When the reaction Mo(PhEt)2 → Mo(PhEt)* + PhEt (Mo(PhEt)2 = bis(ethylbenzene)molybdenum) on amorphous Ta2O5 with 4.7 OH per nm² (1.27 nm² cell) is calculated with r2SCAN+rVV10 (remark: this method missed its lab check on barriers; a lower path may exist; from a constrained structure, not a true saddle; one patch of a glass that a learned potential made; the slab has a lower form), the transition-state energy (relative to the separated reactants) is 1.13 eV.
When the reaction HfCl4 → HfCl3* + Cl* at a full inhibitor layer of 1,2,4-triazole (bound by triazole → C2H3N3*; 2.7 per nm²) on W (110), bare (lateral cell area: 1.48 nm²) is calculated with rev-vdW-DF2//r2SCAN+rVV10 (remark: not checked against measurements), the transition-state energy (relative to the separated reactants) is -1.48 eV, the activation barrier (from the adsorbed state) is 0.04 eV, the shift of the transition-state energy by the inhibitor (inhibited less uninhibited surface, each at its best site) is 1.14 eV and the reaction energy (from the separated reactants to the adsorbed products) is -1.92 eV.
When the reaction Mo(cht)(CO)3 → Mo(cht)(CO)2* + CO (Mo(cht)(CO)3 = tricarbonyl(cycloheptatriene)molybdenum) at a full inhibitor layer of acetic acid (bound by AcOH + OH* → C2H3O2* + H2O; 3.4 per nm²), less one molecule per cell, on amorphous SiO2 with 4.1 OH per nm² (1.45 nm² cell) is calculated with r2SCAN+rVV10 (remark: not checked against measurements; from a constrained structure, not a true saddle; one patch of a glass that a learned potential made; the slab has a lower form), the transition-state energy (relative to the separated reactants) is 1.40 eV, the activation barrier (from the adsorbed state) is 2.19 eV and the shift of the transition-state energy by the inhibitor (inhibited less uninhibited surface, each at its best site) is 0.73 eV.
We ran r2SCAN+rVV10 on the reaction Si-H + NH3 → Si-NH2 + H2 of one molecule with one Si-H bond in amorphous hydrogenated silicon carbonitride (a-SiCN:H) containing 21 at.% hydrogen (Si₄₆N₃₂C₂₆H₂₈ model) (for cleavage of one typical Si–H bond of length 1.48 Å, Si center bound to 1 H, 1 N and 2 C, departing H bound to 1 Si) (remark: barely checked against measurements; the glass is a bond-switching model; this glass's gap and easiest reactions may be those of defects; probably about 0.2 eV too low, to judge by coupled cluster on molecules) and found that its transition-state energy (relative to the free gas and the empty glass) is 1.91 eV and its activation barrier (from the molecule's lowest state beside the bond) is 2.31 eV.
We ran rev-vdW-DF2//r2SCAN+rVV10 on the reaction [C4H9S]* + HfCpCl3 → Cl* + [C4H9S]Hf(C5H5)Cl2 (HfCpCl3 = trichloro(cyclopentadienyl)hafnium) at a full inhibitor layer of butanethiol (bound by BuSH → C4H9S* + ½ H2; 5.7 per nm²), less one molecule per cell, on Ru (0001), bare (lateral cell area: 1.57 nm²) (remark: not checked against measurements; from a constrained structure, not a true saddle) and found that its transition-state energy (relative to the separated reactants) is 1.18 eV and its activation barrier (from the adsorbed state) is 1.64 eV.
When the reaction [C4H9S]* + HfCl4 → Cl* + [C4H9S]HfCl3 at a full inhibitor layer of butanethiol (bound by BuSH → C4H9S* + H*; 5.1 per nm²), less one molecule per cell, on bare C54-phase TiSi₂(001) (lateral cell area: 1.57 nm²) is calculated with optB88-vdW//r2SCAN+rVV10 (remark: not checked against measurements; from a constrained structure, not a true saddle; the products lie above the transition state; the slab has a lower form; the top may be a constrained point on the way into the layer), the transition-state energy (relative to the separated reactants) is -0.07 eV.
We ran optB88-vdW//r2SCAN+rVV10 on the reaction [C5H7O2]* + WF6 → F* + [C5H7O2]WF5* at a full inhibitor layer of acetylacetone (enol) (bound by Hacac → C5H7O2* + ½ H2; 3.4 per nm²), less one molecule per cell, on clean TiN(100) (lateral cell area: 1.78 nm²) (remark: not checked against measurements; from a constrained structure, not a true saddle) and found that its transition-state energy (relative to the separated reactants) is -0.50 eV.
We ran r2SCAN+rVV10 on the reaction Si-H + HBr → Si-Br + H2 of one molecule with one Si-H bond in amorphous hydrogenated silicon carbonitride (a-SiCN:H) containing 39 at.% hydrogen (Si₃₆N₂₂C₂₈H₅₄ model) (lowest value found among bonds of this type) (remark: barely checked against measurements; the glass is a bond-switching model; probably about 0.2 eV too low, to judge by coupled cluster on molecules) and found that its transition-state energy (relative to the free gas and the empty glass) is 0.32 eV.
When the reaction MoCl5 → MoCl4* + Cl* at a full inhibitor layer of (dimethylamino)trimethylsilane (bound by SiMe3(NMe2) + H* → SiC3H9* + C2H7N; 3.4 per nm²) on a-TiO₂ (4.1 OH/nm²) (lateral cell area: 1.46 nm²) is calculated with rev-vdW-DF2//r2SCAN+rVV10 (remark: not checked against measurements; from a constrained structure, not a true saddle; one patch of a glass that a learned potential made; the top may be a constrained point on the way into the layer), the transition-state energy (relative to the separated reactants) is 0.28 eV and the shift of the transition-state energy by the inhibitor (inhibited less uninhibited surface, each at its best site) is 1.38 eV.
When the reaction Mo(CO)6 → Mo(CO)5* + CO* at a full inhibitor layer of C6H6 (bound by C6H6 → C6H5* + ½ H2; 2.6 per nm²) on Mo (110), bare (lateral cell area: 1.54 nm²) is calculated with rev-vdW-DF2//r2SCAN+rVV10 (remark: not checked against measurements; the inhibitors move aside, over an unknown barrier; the top may be a constrained point on the way into the layer), the transition-state energy (relative to the separated reactants) is 0.43 eV and the shift of the transition-state energy by the inhibitor (inhibited less uninhibited surface, each at its best site) is 5.05 eV.
When the reaction O-H* + BCl3 → O-BCl2* + HCl on amorphous HfO2 with 6.7 OH per nm² (1.19 nm² cell) is calculated with optB88-vdW//r2SCAN+rVV10 (remark: r2SCAN+rVV10 missed its lab check on barriers; one patch of a glass that a learned potential made; the products lie above the transition state; the saddle covers only an earlier part of the step), the transition-state energy (relative to the separated reactants) is -1.77 eV.
We ran r2SCAN+rVV10 on the reaction Si-C + H2O → Si-OH + H-C of one molecule with one Si-C bond in non-crystalline silicon oxycarbide containing 9 atom % C but no H (simulation cell Si₄₂C₁₀O₆₄) (for one 1.94 Å bond picked to give a low-energy transition state, where C bonded to 4 Si (at 106°, 110° and 114° to the bond) is displaced from Si bonded to 3 O and 1 C) (remark: barely checked against measurements; the glass is a bond-switching model; probably about 0.2 eV too low, to judge by coupled cluster on molecules) and found that its transition-state energy (relative to the free gas and the empty glass) is 0.42 eV and its activation barrier (from the molecule's lowest state beside the bond) is 1.02 eV.
We ran HSE06-D3(BJ)//r2SCAN+rVV10 on the reaction [CHO2]* + Ru(tmm)(CO)3 → [CHO2]Ru(tmm)(CO)2* + CO (Ru(tmm)(CO)3 = tricarbonyl(trimethylenemethane)ruthenium) at a full inhibitor layer of HCOOH (bound by HCOOH + NH2* → CHO2* + NH3; 4.3 per nm²) on NH₂/NH-terminated amorphous Si₃N₄ (4.3 NH₂/nm², 4.3 NH/nm²) (lateral cell area: 1.16 nm²) (remark: not checked against measurements; an unconfirmed saddle; its edge-sharing tetrahedra may be unusually reactive; one patch of a glass that a learned potential made; the slab has a lower form) and found that its transition-state energy (relative to the separated reactants) is 1.25 eV and its activation barrier (from the adsorbed state) is 1.90 eV.
When the reaction [C6H5N]H* + MoO2Cl2 → [C6H5N]MoO2Cl* + HCl at a full inhibitor layer of aniline (bound by aniline + OH* → C6H6N* + H2O; 2.7 per nm²), less one molecule per cell, on amorphous MoO₃ with an OH density of 4.1 nm⁻², as a model of native Mo oxide (lateral cell area: 1.46 nm²) is calculated with optB88-vdW//r2SCAN+rVV10 (remark: not checked against measurements; a structure isn't fully relaxed; from a constrained structure, not a true saddle; one patch of a glass that a learned potential made), the transition-state energy (relative to the separated reactants) is 0.51 eV and the activation barrier (from the adsorbed state) is 1.65 eV.
When the reaction [C4H9O3P]H* + Hf(NMe2)4 → [C4H9O3P]Hf(NMe2)3* + HNMe2 (Hf(NMe2)4 = tetrakis(dimethylamido)hafnium) at a full inhibitor layer of butylphosphonic acid (bound by BuPO3H2 + OH* → PC4H10O3* + H2O; 5.6 per nm²), less one molecule per cell, on Cu2O(100) with 5.6 bridging OH per nm² (a model of copper's native oxide) (1.43 nm² cell) is calculated with optB88-vdW//r2SCAN+rVV10 (remark: not checked against measurements; a higher saddle may lie on the way; a surface atom is drawn up, over an unknown barrier; includes a rearrangement of the surface; the reference layer relaxed to a lower form; the top may be a constrained point on the way into the layer), the transition-state energy (relative to the separated reactants) is 1.45 eV.
We ran optB88-vdW//r2SCAN+rVV10 on the reaction Mo(CO)6 → Mo(CO)5* + CO at a full inhibitor layer of 2,2,6,6-tetramethyl-3,5-heptanedione (enol) (bound by Hthd + OH* → C11H19O2* + H2O; 1.8 per nm²) on a-Al₂O₃ (7.2 OH/nm²) (lateral cell area: 1.11 nm²) (remark: not checked against measurements; a structure isn't fully relaxed; from a constrained structure, not a true saddle; one patch of a glass that a learned potential made; the slab has a lower form) and found that its transition-state energy (relative to the separated reactants) is 4.22 eV and its activation barrier (from the adsorbed state) is 4.77 eV.
We ran optB88-vdW//r2SCAN+rVV10 on the reaction Hf(NMe2)4 → C8H23HfN4* + H* (by C-H scission; Hf(NMe2)4 = tetrakis(dimethylamido)hafnium) at a full inhibitor layer of 1-octanethiol (bound by OctSH → C8H17S* + ½ H2; 6.1 per nm²), less one molecule per cell, on Cu (111), bare (lateral cell area: 1.48 nm²) (remark: not checked against measurements; from a constrained structure, not a true saddle) and found that its transition-state energy (relative to the separated reactants) is 4.02 eV and its activation barrier (from the adsorbed state) is 4.85 eV.
We ran ωB97M-V//r2SCAN+rVV10 on the reaction butanal → C4H7O* + H* (as an enolate) on m-ZrO₂(1̄11) hydroxylated with 4.5 bridging OH nm⁻² (lateral cell area: 1.33 nm²) (remark: r2SCAN+rVV10 missed its lab check on barriers) and found that its transition-state energy (relative to the separated reactants) is -0.50 eV.